| formula | space group | system | method | calculated smallest direct gap [eV] | measured |
|---|---|---|---|---|---|
| zinc-blende cadmium telluride | - | (001) in-plane biaxial strain of +1.2% | DFT-PBE | 0.500 | unstrained CdTe (zincblende, F-43m): band gap = 1.56 eV (300 K) |
| MgCd2ZnTe4 | Pm | at 3 GPa | AM05 | 1.144 | - |